According to r2SCAN molecular dynamics, one impact of a neutral 25 eV Cl atom on fluorinated monoclinic HfO2(-111), with 18.3 F per nm² (incident along the normal, aimed at a point 0.1 Å from the highest Hf atom, on a line that passes 0.54 Å from F 1.8 Å above the top and 0.10 Å from Hf at the top, slab at 0 K) (remark: one trajectory, not a mean) has a greatest depth of the Cl (below the host's highest atom, negative above it) of -1.68 Å, a closest approach of the projectile to any F atom of 1.32 Å, a closest approach of the projectile to any Hf atom of 2.03 Å, a closest approach of the projectile to any O atom of 2.23 Å, a greatest recoil energy of any of the slab's O atoms of 1.52 eV and a greatest recoil energy of any of the slab's Hf atoms of 1.28 eV.